First-principles data

one P atom on free-standing monolayer h-BN with a single B vacancy whose 3 rim atoms are replaced by O (at its landing site) was studied in r2SCAN+rVV10 (remark: within the noise), where its highest harmonic wavenumber of the guest with the sheet frozen equals 56 cm^-1, its 2nd highest harmonic vibrational frequency of the guest (sheet fixed) equals 44 cm^-1 and its harmonic frequency of the adsorbate's 3rd highest mode (substrate held fixed) equals 27 cm^-1.
Within r2SCAN+rVV10, one N atom on free-standing monolayer h-BN, 21.8° tilt grain boundary (pentagons and heptagons, B–B bonds) (transition state for passage through the defect, whose two faces differ after relaxation, one taken as the upper) (remark: bonds of the sheet break open; changing places with one of the sheet's atoms may be far easier) is found to have a highest harmonic wavenumber of the guest with the sheet frozen of 1354 cm^-1, a 2nd highest harmonic vibrational frequency of the guest (sheet fixed) of 740 cm^-1 and a 3rd highest harmonic frequency of the guest with the sheet frozen, imaginary given as negative of -193 cm^-1.